First-principles data

[r2SCAN meta-GGA] Zr₅Ge₃P (P6₃/mcm): ε_2 at 3 eV excluding the intraband (Drude) term = 14, ε_2 at 5 eV excluding the intraband (Drude) term = 14